## Al incorporated in Si(001) under H exposure with Δμ(H) = −0.7 eV
VASP (PBE) results
γ$_{surf}$: 0.988 J m-2
average surface stress f: 0.485 N/m
absolute chemical potential offset from the nearest phase boundary: 0.25 eV
segregation energy E$_{seg}$: -0.666 eV